adsorbate-free rutile-type TiO2(110), ordered monolayer of the alcohol C10H5F17O (R-OH → RO* + H*, R = 1H,1H,2H,2H-perfluorodecyl, H* on a surface anion), areal density 3.49 nm⁻², 2-molecule supercell by optB88-vdW on rev-vdW-DF2 geometries (remark: not checked against measurements; sensitive to the slab's thickness; protons moved, so the layer isn't quite the equation's product) => reaction energy per molecule relative to the uncoated surface and gas-phase molecules (negative = favorable) -2.42 eV
clean Ir(111) single-crystal surface, ordered monolayer of the carboxylic acid C5H10O2 (R-COOH → RCOO* + ½ H2, R = butyl), areal density 3.93 nm⁻², 1-molecule supercell by r²SCAN+rVV10 on rev-vdW-DF2 geometries (remark: not checked against measurements; a thicker slab probably binds a little more strongly) => reaction energy per molecule relative to the uncoated surface and gas-phase molecules (negative = favorable) -1.20 eV
clean RuAl(110) surface, ordered monolayer of the alkyne C10H18 (R-C≡CH → RCC* + ½ H2, R = octyl), areal density 5.32 nm⁻², 2-molecule supercell by optB88-vdW on rev-vdW-DF2 geometries (remark: not checked against measurements; r2SCAN+rVV10's magnetism here may be an artefact) => reaction energy per molecule relative to the uncoated surface and gas-phase molecules (negative = favorable) -2.81 eV
adsorbate-free rutile-type GeO2(110), ordered monolayer of the thiol C18H38S (R-SH → RS* + H*, R = octadecyl, H* on a surface anion), areal density 3.74 nm⁻², 2-molecule supercell by optB88-vdW on rev-vdW-DF2 geometries (remark: not checked against measurements; sensitive to the slab's thickness) => reaction energy per molecule relative to the uncoated surface and gas-phase molecules (negative = favorable) -3.35 eV